Compound & System & Functional & Ta-N Wiberg bond order (bond to the leaving group) \\
\hline
first intermediate in the aqueous cleavage of the Ta-N bond of TaO(OH)2-NHTaO(OH)2 (a cluster model of the oxidised surface of a nitride of Ta) by H2O2 (keeping its O-O bond) & 3 further explicit waters, etchant at 1 mol/L, a path on which the metal first binds the new group; at this point: with the bond whole and a new group other than water on the metal & ωB97M-V/SMD//B3LYP-D4 & 0.47 \\